Simulation summary

Q: What does LAK on r2SCAN geometries give for an O atom (bonded to 2 In and 2 Ga; 3.32 Å from the defect) at interstitial H (charge -1; as H on metal; nearest metals Ga at 1.6 Å, In at 2.0 Å, Ga at 2.9 Å, Ga at 3.1 Å and Ga at 3.1 Å) in low-density amorphous InGaZnO₄ (5.24 g/cm³) (remark: such values missed their lab check; a learned potential made the glass; usually not the lowest form at this charge)?
A: The NQCC C_Q for ¹⁷O is -2.81 MHz.